DFT results

Crystal & System & Method & Remark & Result \\
\hline
H2F3⁻-induced splitting of the Si–N bond of the water-solvated silicon nitride cluster Si(NH2)2(OH)-NH2 & 3 additional explicit H₂O, etchant at 1 mol L⁻¹, associative reaction path & ωB97M-V/SMD//B3LYP-D4 & this method missed its lab check & ΔG of the reactant complex vs. separated reactants (25 °C) -2.2 kJ mol⁻¹; free energy of the Si–F bond-forming transition state TS1 relative to the isolated reactants at 25 °C 11.0 kJ mol⁻¹; Gibbs free energy at 25 °C of adduct intermediate Int1 referenced to the infinitely separated reactants -46.0 kJ mol⁻¹; G(INT2, adduct) − G(separated reactants) at 25 °C -44.7 kJ mol⁻¹; Gibbs energy of the Si–N cleavage transition state (TS2) at 25 °C measured from the reactants at infinite separation -29.5 kJ mol⁻¹; G_rel of the product complex (25 °C, reference: infinitely separated reactants) -99.7 kJ mol⁻¹ \\
the aqueous cleavage of the Ge-O bond of GeF3-OSi(OH)3 (a cluster model of a silicate of Ge) by HF with H3O⁺ & 3 further explicit waters, etchant at 1 mol/L, its parts already together, associative path & r2SCAN-D4/SMD//B3LYP-D4 & this method missed its lab check & ΔG of the reactant complex vs. separated reactants (25 °C) 17.6 kJ mol⁻¹; Gibbs free energy at 25 °C of adduct intermediate Int1 referenced to the infinitely separated reactants -24.8 kJ mol⁻¹; G_rel(TS2) at 25 °C (Ge–O bond making, isolated reactants = 0) -4.8 kJ mol⁻¹; G(INT2, adduct) − G(separated reactants) at 25 °C -29.9 kJ mol⁻¹; ΔG(separated reactants → H-transfer TS3) at 25 °C -33.3 kJ mol⁻¹; ΔG(separated reactants → adduct IM3) at 25 °C -34.6 kJ mol⁻¹ \\
HF cleavage of the Si-O bond of Si(C2H5)(CH3)2-OSiH3, a cluster model of a silylated oxide or low-k film, in water & with 3 extra water molecules treated explicitly, 1 mol L⁻¹ etchant, direct pathway involving no adduct & r2SCAN-D4/SMD//B3LYP-D4 & this method missed its lab check & ΔG of the reactant complex vs. separated reactants (25 °C) 23.8 kJ mol⁻¹; Gibbs free energy of the transition state (Si–F formation, Si–O cleavage, 4 H transfers) relative to the separated reactants at 25 °C 99.2 kJ mol⁻¹; G_rel of the product complex (25 °C, reference: infinitely separated reactants) 18.0 kJ mol⁻¹ \\
HF2⁻-induced cleavage of the Si-C bond of SiF3-C6H5 in water (cluster model of an as-deposited or plasma-treated low-k film) & 3 additional explicit H₂O, etchant at 1 mol L⁻¹, associative reaction path & r2SCAN-D4/SMD//B3LYP-D4 & this method missed its lab check & ΔG of the reactant complex vs. separated reactants (25 °C) 21.9 kJ mol⁻¹; Gibbs free energy at 25 °C of adduct intermediate Int1 referenced to the infinitely separated reactants -14.6 kJ mol⁻¹; ΔG‡ of TS2 (Si–F bond making with H transfer, 25 °C) measured from the separated reactants 10.3 kJ mol⁻¹; G(INT2, adduct) − G(separated reactants) at 25 °C -3.0 kJ mol⁻¹; free energy of transition state 3 relative to the isolated reactants, Si-C rupture and H transfer, 25 °C 54.0 kJ mol⁻¹; G_rel of the product complex (25 °C, reference: infinitely separated reactants) -115.7 kJ mol⁻¹ \\
NH3-assisted aqueous hydrolysis of the Si-Si bond of SiF2-Si on a cage edge, in a ten-atom silicon cluster model capped with H mimicking a (100) face & 3 additional explicit H₂O, etchant at 1 mol L⁻¹, associative reaction path & PBE0-D3(BJ)/SMD//B3LYP-D4 & this method missed its lab check & ΔG of the reactant complex vs. separated reactants (25 °C) 38.0 kJ mol⁻¹; free energy of the Si–O bond-forming transition state TS1 relative to the isolated reactants at 25 °C 37.6 kJ mol⁻¹; Gibbs free energy at 25 °C of adduct intermediate Int1 referenced to the infinitely separated reactants 20.4 kJ mol⁻¹; G_rel of the 2nd TS (H transfer, 25 °C, reference: reactants at infinite separation) 19.0 kJ mol⁻¹; G(INT2, adduct) − G(separated reactants) at 25 °C -16.4 kJ mol⁻¹; relative Gibbs energy of transition state 3 (separated reactants = 0), Si–Si bond cleavage, 25 °C 12.1 kJ mol⁻¹ \\
F⁻-mediated splitting of Sc(OH)2(H2O)-OSc(OH)2(H2O) (Sc2O3 model cluster) at its Sc–O bond under aqueous conditions & 3 added explicit waters, c(etchant) = 1 mol/L, via initial addition of the new group to the metal & ωB97M-V/C-PCM//B3LYP-D4 & this method missed its lab check; includes the metal's uptake of water; the metal may hold too few waters; forms with a further bridge, which can be much lower, were left out & ΔG of the reactant complex vs. separated reactants (25 °C) -84.5 kJ mol⁻¹; free energy of the Sc–F bond-forming transition state TS1 relative to the isolated reactants at 25 °C -55.5 kJ mol⁻¹; ΔG(TS2, Sc–O cleavage + H transfer) vs. separated reactants at 25 °C -85.5 kJ mol⁻¹; G_rel of the product complex (25 °C, reference: infinitely separated reactants) -92.7 kJ mol⁻¹ \\
aqueous cleavage of the Si-O bond of SiF-O at a bridgehead of the cage Si(OSiH2O)3SiH (a cluster model of SiO2) by F⁻ & 3 additional explicit H₂O, etchant at 1 mol L⁻¹, associative reaction path & r2SCAN-D4/SMD//B3LYP-D4 & this method missed its lab check & ΔG of the reactant complex vs. separated reactants (25 °C) 37.1 kJ mol⁻¹; free energy of the Si–F bond-forming transition state TS1 relative to the isolated reactants at 25 °C 38.8 kJ mol⁻¹; relative Gibbs energy of the intermediate adduct (25 °C, separated reactants taken as zero) 6.4 kJ mol⁻¹; Gibbs energy of the Si–O cleavage transition state (TS2) at 25 °C measured from the reactants at infinite separation 45.2 kJ mol⁻¹; G_rel of the product complex (25 °C, reference: infinitely separated reactants) -11.0 kJ mol⁻¹ \\
the aqueous cleavage of the Si-O bond of Si(OSiH3)3-OSiH3 (a cluster model of SiO2) by H2F3⁻ & 3 further explicit waters, etchant at 1 mol/L, associative path & PBE0-D3(BJ)/SMD//B3LYP-D4 & this method missed its lab check & ΔG of the reactant complex vs. separated reactants (25 °C) 40.0 kJ mol⁻¹; free energy of the Si–F bond-forming transition state TS1 relative to the isolated reactants at 25 °C 61.8 kJ mol⁻¹; Gibbs free energy at 25 °C of adduct intermediate Int1 referenced to the infinitely separated reactants 44.3 kJ mol⁻¹; G_rel of the 2nd TS (H transfer, 25 °C, reference: reactants at infinite separation) 59.2 kJ mol⁻¹; G(INT2, adduct) − G(separated reactants) at 25 °C 55.9 kJ mol⁻¹; Gibbs energy ΔG of the Si–O bond-breaking transition state TS3 at 25 °C referenced to infinitely separated reactants 61.5 kJ mol⁻¹ \\
Si–O cleavage reaction Si(CH3)(OH)2–OSi(OH)3 + HF + H3PO4 in water (cluster model of low-k OSG) & 1 M pre-complexed etchant, +3 explicit H2O, associative route & PBE0-D3(BJ)/SMD//B3LYP-D4 & this method missed its lab check & ΔG of the reactant complex vs. separated reactants (25 °C) 6.6 kJ mol⁻¹; relative Gibbs energy of TS1 (Si-F bond forming and H transfer, 25 °C, separated reactants taken as zero) 59.3 kJ mol⁻¹; relative Gibbs energy of the intermediate adduct (25 °C, separated reactants taken as zero) 48.5 kJ mol⁻¹; G_rel of the product complex (25 °C, reference: infinitely separated reactants) 5.1 kJ mol⁻¹ \\
HF/H3PO4-mediated aqueous cleavage of the B-O bond, borosilicate glass cluster model BF2-OSi(OH)3 & 1 M pre-complexed etchant, +3 explicit H2O, associative route & PBE0-D3(BJ)/SMD//B3LYP-D4 & this method missed its lab check & ΔG of the reactant complex vs. separated reactants (25 °C) 11.7 kJ mol⁻¹; Gibbs free energy at 25 °C of adduct intermediate Int1 referenced to the infinitely separated reactants -46.3 kJ mol⁻¹; G(INT2, adduct) − G(separated reactants) at 25 °C -26.9 kJ mol⁻¹; G_rel of the product complex (25 °C, reference: infinitely separated reactants) -36.3 kJ mol⁻¹ \\
the aqueous cleavage of the Si-N bond of Si(OPO(OH)2)(OH)2-NHSiH3 (a cluster model of nitride in phosphoric acid) by H2PO4⁻ & 3 further explicit waters, etchant at 1 mol/L, associative path & ωB97M-V/SMD//B3LYP-D4 & this method missed its lab check & ΔG of the reactant complex vs. separated reactants (25 °C) -36.8 kJ mol⁻¹; free energy of the Si–O bond-forming transition state TS1 relative to the isolated reactants at 25 °C -2.3 kJ mol⁻¹; relative Gibbs energy of the intermediate adduct (25 °C, separated reactants taken as zero) -38.8 kJ mol⁻¹; Gibbs energy of the Si–N cleavage transition state (TS2) at 25 °C measured from the reactants at infinite separation -29.0 kJ mol⁻¹; G_rel of the product complex (25 °C, reference: infinitely separated reactants) -70.8 kJ mol⁻¹ \\
the aqueous oxidation of the Si-Si bond of Si(OH)-Si at a corner of a ten-atom cage cut from silicon and capped with H, as on a (111) face (a cluster model of silicon) by H2SO5 & 3 further explicit waters, etchant at 1 mol/L, its parts already together, multistep oxidation & LC-ωPBE-D3(BJ)/SMD//B3LYP-D4 & this method missed its lab check & ΔG of the reactant complex vs. separated reactants (25 °C) 12.2 kJ mol⁻¹; relative Gibbs energy of the intermediate adduct (25 °C, separated reactants taken as zero) 85.1 kJ mol⁻¹; G(TS2) − G(separated reactants) at 25 °C (TS2: Si–O formation, Si–Si and O–O cleavage, 2 H transfers) 107.7 kJ mol⁻¹; G_rel of the product complex (25 °C, reference: infinitely separated reactants) -487.8 kJ mol⁻¹ \\
rupture of the Si–N linkage of Si(CH3)2(NH2)-NHSiH3 (a molecular model of SiCN) on attack by HF together with H3PO4 in water & 1 M pre-complexed etchant, +3 explicit H2O, associative route & r2SCAN-D4/SMD//B3LYP-D4 & this method missed its lab check & ΔG of the reactant complex vs. separated reactants (25 °C) -33.7 kJ mol⁻¹; relative Gibbs energy of TS1 (Si-F bond forming and H transfer, 25 °C, separated reactants taken as zero) -1.4 kJ mol⁻¹; Gibbs free energy at 25 °C of adduct intermediate Int1 referenced to the infinitely separated reactants -23.8 kJ mol⁻¹; G(INT2, adduct) − G(separated reactants) at 25 °C -47.0 kJ mol⁻¹; G_rel of the product complex (25 °C, reference: infinitely separated reactants) -58.2 kJ mol⁻¹ \\
the aqueous cleavage of the Si-O bond of Si(NH2)2(OH)-OSiH3 (a cluster model of silicon oxynitride) by two HF & 3 further explicit waters, etchant at 1 mol/L, its parts already together, associative path & PBE0-D3(BJ)/SMD//B3LYP-D4 & this method missed its lab check & ΔG of the reactant complex vs. separated reactants (25 °C) -14.3 kJ mol⁻¹; relative Gibbs energy of TS1 (Si-F bond forming and H transfer, 25 °C, separated reactants taken as zero) 14.0 kJ mol⁻¹; Gibbs free energy at 25 °C of adduct intermediate Int1 referenced to the infinitely separated reactants -42.5 kJ mol⁻¹; Gibbs free energy of TS2 (2 H transfers) relative to the separated reactants at 25 °C -36.2 kJ mol⁻¹; G(INT2, adduct) − G(separated reactants) at 25 °C -69.3 kJ mol⁻¹; ΔG(25 °C) for separated reactants → TS3 (H transfer accompanying Si–O formation) -22.4 kJ mol⁻¹ \\
HF-aided water scission of the Si-O bond in Si(OH)3-OH, in the aqueous phase & 3 additional explicit H₂O, etchant at 1 mol L⁻¹, associative reaction path & PBE0-D3(BJ)/SMD//B3LYP-D4 & this method missed its lab check & ΔG of the reactant complex vs. separated reactants (25 °C) 13.8 kJ mol⁻¹; free energy of the Si–O bond-forming transition state TS1 relative to the isolated reactants at 25 °C 67.6 kJ mol⁻¹; Gibbs free energy at 25 °C of adduct intermediate Int1 referenced to the infinitely separated reactants 64.2 kJ mol⁻¹; G(INT2, adduct) − G(separated reactants) at 25 °C 78.5 kJ mol⁻¹; ΔG(separated reactants → adduct IM3) at 25 °C 63.9 kJ mol⁻¹; G_rel of the product complex (25 °C, reference: infinitely separated reactants) 15.9 kJ mol⁻¹ \\
the aqueous cleavage of the Ti-O bond of Ti(OH)F2-OTi(OH)3 (a cluster model of TiO2) by H3PO4 & 3 further explicit waters, etchant at 1 mol/L, a path on which the metal first binds the new group & r2SCAN-D4/SMD//B3LYP-D4 & this method missed its lab check; includes the metal's uptake of water; the metal may hold too few waters; forms with a further bridge, which can be much lower, were left out & ΔG of the reactant complex vs. separated reactants (25 °C) -31.0 kJ mol⁻¹; free energy of the Ti–O bond-forming transition state TS1 relative to the isolated reactants at 25 °C -20.7 kJ mol⁻¹; G(first intermediate) − G(separated reactants) at 25 °C (intermediate with the bond intact and a new non-water group on the metal) -64.9 kJ mol⁻¹; G_rel(TS2) at 25 °C (Ti–O bond making, isolated reactants = 0) -41.7 kJ mol⁻¹; Gibbs free energy of the second intermediate (bond intact, new non-water ligand on the metal) relative to the separated reactants at 25 °C -61.0 kJ mol⁻¹; Gibbs energy ΔG of transition state 3 (involving 2 hydrogen transfers) at 25 °C referenced to the reactants at infinite separation -13.9 kJ mol⁻¹ \\